DFT results

Task: estimate the r²SCAN result for CeRu4As12 (Im-3).
Answer: magnetic moment per atom 0.00 μ_B/atom